First-principles data

Task: estimate the DD-PBE0 on HSE06 geometries result for Cu incorporated on the Ti sublattice (Cu_Ti) in rutile (TiO₂) (charge state +2, total spin 5/2, approximate point group C1) (remark: a lower, rearranged state exists).
Answer: N↑ − N↓ summed over all Cu atoms 1.04 electrons, N↑ − N↓ summed over all O atoms 4.09 electrons and N↑ − N↓ summed over all Ti atoms -0.13 electrons

Q: What does transition-state theory on HSE06-D3(BJ)//r²SCAN+rVV10 give for the reaction 2 N (adatoms) → N2(g) (desorption of a group V dimer) at two adatoms in neighbouring hollows (bare N and bare N) on clean GaN(0001) with N adatoms (not counting the cost of moving one adatom there from the 2×2 pattern, 1.05 nm² cell) (remark: not checked against measurements; a spin crossing wasn't calculated; its electronic state is in doubt)?
A: The log10 of the rate coefficient for crossing the barrier, in s⁻¹, at 700 °C is -1.0, the log10 of the rate coefficient for crossing the barrier, in s⁻¹, at 900 °C is 1.5 and the log10 of the rate coefficient for crossing the barrier, in s⁻¹, at 1100 °C is 3.3.

Task: estimate the B3LYP-D4/C-PCM result for the first intermediate in the aqueous cleavage of the Si-N bond of SiF3-NHSiH3 (a cluster model of silicon nitride) by acetic acid (3 further explicit waters, etchant at 1 mol/L, associative path; at this point: adduct).
Answer: internuclear distance of the scissile Si–N bond to the leaving group 1.708 Å, d(Si–O) of the new bond 1.726 Å and bond angle between the newly attached and departing groups 124 °

Task: estimate the transition-state theory on r²SCAN+rVV10 result for the reaction Si2H6(g) → SiH3* + SiH3* (dissociative adsorption) at two bonded surface atoms (bare Ge and bare Ge) on otherwise H-passivated Si(110) surface (surface supercell of 1.25 nm²) (remark: this method missed its lab check on barriers).
Answer: base-10 logarithm of the per-site rate (s⁻¹, per free site) of barrier crossing from the gas at 1 Torr and 400 °C -1.4, base-10 logarithm of the per-site rate (s⁻¹, per free site) of barrier crossing from the gas at 1 Torr and 600 °C -0.7, base-10 logarithm of the per-site rate (s⁻¹, per free site) of barrier crossing from the gas at 1 Torr and 800 °C -0.2, base-10 logarithm of the per-site rate (s⁻¹, per free site) of barrier crossing from the gas at 1 Torr and 1000 °C 0.1, base-10 logarithm of the rate constant (s⁻¹) at 400 °C, with the adsorbed state as the initial state 6.3 and base-10 logarithm of the rate constant (s⁻¹) at 600 °C, with the adsorbed state as the initial state 7.5